{"compound": "MoO₂Cl₂* → MoO₂Cl* + Cl* on Mo(110) precovered with 5.3 H/nm²", "system": "1.12 nm² cell", "method": "harmonic transition-state theory on rev-vdW-DF2", "remark": "this method missed its lab check on clean surfaces' barriers; it may split as it lands; may be too fast, as any rise to the separated fragments isn't counted", "log10 of the forward rate constant in s⁻¹ at 200 °C": 8.3, "log10 of the forward rate constant in s⁻¹ at 300 °C": 9.1, "log10 of the forward rate constant in s⁻¹ at 400 °C": 9.6}
{"compound": "(CH₃)₃CNH₂* → CH₃C(CH₂)(CH₃)NH₂* + H* on EtCp-precovered Ru(0001) (1.9 EtCp/nm²)", "system": "1.59 nm² cell", "method": "harmonic transition-state theory on optB88-vdW//rev-vdW-DF2", "remark": "the same calculation in rev-vdW-DF2 missed its lab check on clean surfaces' barriers; may be too fast, as any rise to the separated fragments isn't counted", "log10 of the forward rate constant in s⁻¹ at 200 °C": 5.0, "log10 of the forward rate constant in s⁻¹ at 300 °C": 6.3, "log10 of the forward rate constant in s⁻¹ at 400 °C": 7.2}